Simulation summary

Task: estimate the ωB97X-D3(BJ) result for the reactant complex of the gas-phase reaction HfCpCl3 + Si(NH2)(OSiH3)3 → Hf(NHSi(OSiH3)3)CpCl2 + HCl (singlet; second reactant: a molecular model of an amino group on oxide; surface modeled: silicon oxynitride).
Answer: Hf-Cl distance (bond that the reaction breaks) 2.48 Å, Hf-Cl Mayer bond order (bond that the reaction breaks) 0.92, H-N distance (bond that the reaction breaks) 1.01 Å, H-N Mayer bond order (bond that the reaction breaks) 0.88, Hf-N distance (bond that the reaction forms) 2.39 Å and Hf-N Mayer bond order (bond that the reaction forms) 0.51